First-principles data

We ran DFT (PBE) on SrCaPt (space group F-43m) and found that its volume is 31.2 Å³/atom.
We ran r2SCAN+U on Li3Cr4F12 (space group R-3, No. 148) and found that its formation energy is -2.89 eV/atom.
When LiNi2F5 (space group I41/amd, No. 141) is calculated with r2SCAN+U, the largest atomic moment is 1.74 μB, the magnetisation is 0.00 T and the lead of parallel spins over the best other order is -4 meV per magnetic atom.
When KTcO(AsO4) (space group C2/c, No. 15) is calculated with hybrid DFT (HSE06), the net magnetic moment is 0.00 μB/atom.